HSE06 run on monoclinic Ag2InSb2Sn (space group Cm) (remark: doubtful) finished: formation energy referenced to the Ima2 phases of AgInSb and AgSnSb = -4.076 meV/atom
optB88-vdW run on monoclinic Ag4In3Sb4Sn (space group Pm) (remark: doubtful: it includes the strain energy of another functional's geometry) finished: formation energy referenced to the Ima2 phases of AgInSb and AgSnSb = -0.767 meV/atom